Calculated properties

- BeCa2O3 (Imm2): DFT-LDA electron effective mass m* 1.00 m_0
- Na3Ag2AuCl6 (C2/m): DFT (PBEsol) electron effective mass m* 0.55 m_0
- Mg4P2O (I4/mmm): r2SCAN meta-GGA electron effective mass m* 0.33 m_0
- Al2GeSe (I-42d): DFT (PBEsol) electron effective mass m* 0.33 m_0